Computed values

Compound	Symmetry	Case	Method	Near-Fermi-level density of states (DOS, window half-width ≈ 0.4 eV) [states/eV per atom]
B6InN4Sb3	Imm2	-	MS-PBEl	0.134
AlIr6Zn5	Immm	+1% uniaxial strain along [100]	vdW-DF	0.695
Se6Sn7Te	C2/m	on the lattice of Ge7Se6Te	DFT-PBEsol	0.167
BiIn2Se	Cmmm	-	rev-vdW-DF2	0.359